[HSE06 ΔSCF on r2SCAN+rVV10 geometries] hydroxyl-covered monoclinic HfO2(-111) with OH densities of 2.3 nm⁻² (terminal) and 2.3 nm⁻² (bridging), surface Hf atom (bonded to 6 O, and to O of the adsorbate; 1.8 Å below the adsorbate-free surface's top heavy atom; one of 2 alike) beside reacted HCOOH (split into CHO2 (on Hf) and H (on O)), adsorption density 0.76 nm⁻² (remark: its lab check passed, but had no case like this; its calibration, in a metal, may not carry over; other products may be lower; less sure for a transition metal in a compound): core-level Hf 4f7/2 binding energy (from the vacuum level of the adsorbate-free surface, calibrated to one measured line) = 21.48 eV
[r2SCAN ΔSCF on r2SCAN+rVV10 geometries] α-cristobalite SiO2(101) surface with 4.9 single silanol groups per nm², Hf atom (in C4H13HfN2O; bonded to 2 N and O, and to 2 O of the surface) of the adsorbed product of the step O-Hf(C5H5)(NMe2)2* + H2O → O-Hf(NMe2)2(OH)* + CpH (earlier: HfCp(NMe2)3 binds at O-H and loses NMe2 as HNMe2), adsorption density 0.61 nm⁻² (remark: its lab check passed, but had no case like this; its calibration, in a metal, may not carry over; the product may have lower forms; less sure for a transition metal in a compound): core-level Hf 4f7/2 binding energy (from the vacuum level of the adsorbate-free surface, calibrated to one measured line) = 21.82 eV
[PBEsol ΔSCF on r2SCAN+rVV10 geometries] TiN(100) (clean surface), Hf atom (bonded to 4 F, and to N of the surface) of intact adsorbed HfF4, adsorption density 0.86 nm⁻² (remark: its lab check passed, but had no case like this; its calibration, in a metal, may not carry over; less sure for a transition metal in a compound): core-level Hf 4f7/2 binding energy (from the Fermi level, calibrated to one measured line) = 16.26 eV
[r2SCAN ΔSCF on r2SCAN+rVV10 geometries] OH- and NH-covered beta-phase Si3N4(0001) (6.0 and 6.0 per nm², respectively), Hf atom (bonded to 4 Cl, and to O of the surface) of intact adsorbed HfCl4, adsorption density 0.67 nm⁻² (remark: its lab check passed, but had no case like this; the surface is metastable, as it has a lower form; its calibration, in a metal, may not carry over; a bond of the surface opens; less sure for a transition metal in a compound): core-level Hf 4f7/2 binding energy (from the vacuum level of the adsorbate-free surface, calibrated to one measured line) = 22.89 eV
[HSE06 ΔSCF on r2SCAN+rVV10 geometries] bare anatase TiO2(101), Hf atom (in C6H18HfN3; bonded to 3 N, and to 3 O of the surface) of the adsorbed product of the step Hf(NMe2)4 → Hf(NMe2)3* + NMe2*, coverage 0.86 per nm² (remark: its lab check passed, but had no case like this; its calibration, in a metal, may not carry over; the product may have lower forms; less sure for a transition metal in a compound): core-level Hf 4f7/2 binding energy (from the vacuum level of the adsorbate-free surface, calibrated to one measured line) = 21.78 eV
[HSE06 ΔSCF on r2SCAN+rVV10 geometries] hydroxyl-terminated α-Al2O3(0001) at a bridging OH coverage of 15.3 nm⁻², Hf atom (in Cl2Hf; bonded to 2 Cl, and to 4 O of the surface) of the adsorbed product of the step O-H* + O-HfCl3* → (O)2HfCl2* + HCl (earlier: HfCl4 binds at O-H and loses Cl as HCl), adsorption density 0.73 nm⁻² (remark: its lab check passed, but had no case like this; its calibration, in a metal, may not carry over; the product may have lower forms; less sure for a transition metal in a compound): core-level Hf 4f7/2 binding energy (from the vacuum level of the adsorbate-free surface, calibrated to one measured line) = 20.54 eV
[r2SCAN ΔSCF on r2SCAN+rVV10 geometries] bare GaN(10-10), Hf atom (in C6H18HfN3; bonded to 3 N, and to 2 N of the surface) of the adsorbed product of the step Hf(NMe2)4 → Hf(NMe2)3* + NMe2*, coverage 1.01 per nm² (remark: its lab check passed, but had no case like this; its calibration, in a metal, may not carry over; the product may have lower forms; less sure for a transition metal in a compound): core-level Hf 4f7/2 binding energy (from the vacuum level of the adsorbate-free surface, calibrated to one measured line) = 21.29 eV
[r2SCAN ΔSCF on r2SCAN+rVV10 geometries] pristine hexagonal La2O3(0001), Hf atom (in C6H18HfN3; bonded to 3 N, and to 2 O of the surface) of the adsorbed product of the step Hf(NMe2)4 → Hf(NMe2)3* + NMe2*, adsorption density 0.83 nm⁻² (remark: its lab check passed, but had no case like this; its calibration, in a metal, may not carry over; the product may have lower forms; a little less sure, as it converged slowly; less sure for a transition metal in a compound): core-level Hf 4f7/2 binding energy (from the vacuum level of the adsorbate-free surface, calibrated to one measured line) = 19.25 eV
[r2SCAN ΔSCF on r2SCAN+rVV10 geometries] bare m-ZrO2(-111) surface, Hf atom (bonded to 3 N and 5 C, and to 2 O of the surface) of intact adsorbed HfCp(NMe2)3, adsorption density 0.75 nm⁻² (remark: its lab check passed, but had no case like this; its calibration, in a metal, may not carry over; less sure for a transition metal in a compound): core-level Hf 4f7/2 binding energy (from the vacuum level of the adsorbate-free surface, calibrated to one measured line) = 21.11 eV
[HSE06 ΔSCF on r2SCAN+rVV10 geometries] Si(100)-(2×1), with one Cl on each dimer atom, Hf atom (in C4H12HfO4; bonded to 4 O, and to 2 Cl of the surface) of reacted Hf(OMe)4 (turned into C4H12Cl2HfO4 (with Cl2 from the slab, on Si)), coverage 0.85 per nm² (remark: its lab check passed, but had no case like this; its calibration, in a metal, may not carry over; other products may be lower; less sure for a transition metal in a compound): core-level Hf 4f7/2 binding energy (from the vacuum level of the adsorbate-free surface, calibrated to one measured line) = 21.88 eV
[r2SCAN ΔSCF on r2SCAN+rVV10 geometries] bare Rh(111), Hf atom (bonded to 3 N and 5 C) of intact adsorbed HfCp(NMe2)3, coverage 1.01 per nm² (remark: its lab check passed, but had no case like this; its calibration, in a metal, may not carry over; less sure for a transition metal in a compound): core-level Hf 4f7/2 binding energy (from the Fermi level, calibrated to one measured line) = 15.93 eV
[HSE06 ΔSCF on r2SCAN+rVV10 geometries] gaseous bis(cyclopentadienyl)dimethylhafnium (HfCp2Me2), Hf atom (bonded to 12 C), single molecule in vacuum (remark: its lab check passed, but lacked some of these elements; its calibration, in a metal, may not carry over; less sure for a transition metal in a compound): core-level Hf 4f7/2 binding energy (from the vacuum level, calibrated to one measured line) = 20.78 eV